DFT results

HISS gives an O vacancy holding one H in amorphous In-Ga-Zn oxide (In:Ga:Zn = 2:1:1) (Fermi level at the conduction band minimum, against ½O2 and ½H2) (remark: a learned potential made the glass; not checked against measurements; some of its traps are shallow in r2SCAN, and may ionise in a larger cell) a standard deviation over sites of the formation energy (charge -1) of 0.56 eV.
DD-PBE0 gives one H trapped in an O vacancy in amorphous InGaZnO4 (Fermi level at the conduction-band minimum, relative to ½O2 and ½H2) (remark: a learned potential made the glass; not checked against measurements) a standard deviation over sites of the formation energy (charge +1) of 0.34 eV.
DD-PBE0 predicts that F on O's site in amorphous In2O3 (Fermi level at the conduction band minimum, against ½F2 and ½O2) (remark: a learned potential made the glass; not checked against measurements; the sites that gave a value needn't be typical; some sites trap no further electrons; some of its traps are shallow in r2SCAN, and may ionise in a larger cell) has a standard deviation over sites of the formation energy (charge -1) of 0.79 eV.
HSE06 (relaxed in HSE06) gives interstitial H in amorphous In-Ga-Zn oxide (In:Ga:Zn = 3:1:1) (Fermi level at the conduction band minimum, against ½H2) (remark: a learned potential made the glass; not checked against measurements; some of its traps are shallow in r2SCAN, and may ionise in a larger cell) a standard deviation over sites of the formation energy (charge -1) of 0.34 eV.